Computed values

r2SCAN+rVV10 predicts that Zn-Hf co-doped wurtzite AlN with 8.33% Zn and 8.33% Hf on the cation sites ((0001) film at +1% biaxial strain, one quasi-random Al40Zn4Hf4N48 cell, single domain) has a clamped-ion term e33^(0) of -0.46 C/m², an ion-relaxation contribution to e33 of 2.43 C/m² and a clamped-ion elastic stiffness constant c33 of 425 GPa.

transition-state theory with Eckart tunneling on PBE0-D3(BJ)//ωB97X-D3(BJ) predicts that the gas-phase reaction Hf(CH3)2Cp2 + cyclo[CH2SiH2CH2SiH2] → Hf(CH2SiH2CH2SiH2CH3)(CH3)Cp2 (second reactant: a molecular model of a carbosilane ring of two Si; surface modeled: a low-k organosilicate) (remark: not checked against measurements; another of the model's groups binds in the highest saddle, which may lie too low) has a log₁₀ of the second-order rate constant (cm³ molecule⁻¹ s⁻¹) in the infinite-pressure limit at 100 °C of -38.3, a log₁₀ of the second-order rate constant (cm³ molecule⁻¹ s⁻¹) in the infinite-pressure limit at 200 °C of -33.9, a log₁₀ of the second-order rate constant (cm³ molecule⁻¹ s⁻¹) in the infinite-pressure limit at 300 °C of -31.0 and a log₁₀ of the second-order rate constant (cm³ molecule⁻¹ s⁻¹) in the infinite-pressure limit at 400 °C of -29.0.